First-principles data

formula & space group & system & theory & calculated band gap [eV] \\
\hline
Cs4PtO4 (010) surface & #12 & 6.6 Å thick & hybrid DFT (HSE06) & 1.18 \\
BaHfP2 (11-20) surface & #166 & 3.9 Å thick & HSE12 & 1.99 \\